| crystal | system | method | local moment μ(SiCl) (within atomic spheres, t = 126.26 fs) [Bohr magnetons] |
|---|---|---|---|
| hydrogen-terminated silicon (111) surface (one H per topmost atom) after replacing 0.9 hydrogen atoms per square nanometer with chlorine | recoil ejection of SiCl from the surface, kick along the outward normal to the group SiCl as a whole, which has 3 Si-Si bonds to the surface and whose Si lies 2.09 Å below the highest atom, 1.15 nm² cell at 0 K, one trajectory after a recoil of 9.622 eV | r2SCAN molecular dynamics | 0.30 |